Formula & Case & Functional & Remark & ²⁷Al C_Q [MHz] & ∫(ρ↑ − ρ↓) dV over the atom's Voronoi cell [electrons] \\
\hline
sapphire (Al₂O₃) & vacancy–Ge complex (VAl–GeAl), charge 0, spin 1, about C1 symmetry, nucleus: Al with 6 O at 1.82 to 1.99 Å, 1.94 Å from the atom with the most spin & r2SCAN on HSE06 geometries & the ground state is unsure & 3.31 & -0.006 \\
AlN & missing N atom (VN), charge 0, spin 1/2, about Cs symmetry, nucleus: Al with 4 N at 1.88 to 1.89 Å, 3.05 Å from the atom with the most spin & r2SCAN on HSE06 geometries & - & 1.61 & 0.009 \\